We ran transition-state theory on optB88-vdW//r2SCAN+rVV10 on the reaction O-H* + Ru(EtCp)2 → O-Ru(EtCp)* + EtCpH (Ru(EtCp)2 = bis(ethylcyclopentadienyl)ruthenium) at a full inhibitor layer of octylphosphonic acid (bound by OctPO3H2 + OH* → PC8H18O3* + H2O; 0.7 per nm²) on methylated amorphous SiO2 (a model of SiOCH), with 2.8 Si-CH3 and 1.4 OH per nm² (1.45 nm² cell, gas at 10 Pa) (remark: not checked against measurements; one patch of a glass that a learned potential made; the slab may have a lower form; with estimated vibrations) and found that its log k (base 10, k in s⁻¹) for the surface reaction from the adsorbed state at 250 °C is -7.9.
We ran transition-state theory on optB88-vdW//r2SCAN+rVV10 on the reaction O-H* + HfCp2Me2 → O-Hf(C5H5)Me2* + CpH (HfCp2Me2 = bis(cyclopentadienyl)dimethylhafnium) at a full inhibitor layer of acetic acid (bound by AcOH + OH* → C2H3O2* + H2O; 6.7 per nm²), less one molecule per cell, on a-HfO2 with a surface OH coverage of 6.7 per nm² (1.19 nm² periodic slab, gas held at 10 Pa) (remark: not checked against measurements; a surface atom is drawn up, over an unknown barrier; from a constrained structure, not a true saddle; one patch of a glass that a learned potential made; with estimated vibrations) and found that its log k (base 10, k in s⁻¹) for the surface reaction from the adsorbed state at 250 °C is -11.9.
We ran transition-state theory on ωB97M-V//r2SCAN+rVV10 on the reaction N-H* + HfCp2Cl2 → N-Hf(C5H5)2Cl* + HCl (HfCp2Cl2 = dichlorobis(cyclopentadienyl)hafnium) at a full inhibitor layer of acetic acid (bound by AcOH + NH2* → C2H3O2* + NH3; 4.3 per nm²) on amorphous Si3N4 surface with 4.3 NH2 nm⁻² and 4.3 NH nm⁻² (1.16 nm² periodic slab, gas held at 10 Pa) (remark: not checked against measurements; a higher saddle may lie on the way; a spectator ligand has slipped on or left its metal; its edge-sharing tetrahedra may be unusually reactive; one patch of a glass that a learned potential made; the slab has a lower form; with estimated vibrations) and found that its log k (base 10, k in s⁻¹) for the surface reaction from the adsorbed state at 250 °C is -25.3.